We ran HSE06 on an O vacancy with added 2 H near the interface of Al2O3 on GaN(0001) (1.1 Å into the amorphous Al2O3 from interface 1, the Ga face, (0001), of GaN against Al2O3) (remark: one site in one model; not checked against measurements) and found that its total binding energy with respect to 2 isolated H atoms (positive = stable), with the charge state held at 0 is 5.18 eV and its binding energy vs. 2 free H atoms (bound if > 0), Fermi energy at the conduction-band minimum of GaN is 5.18 eV.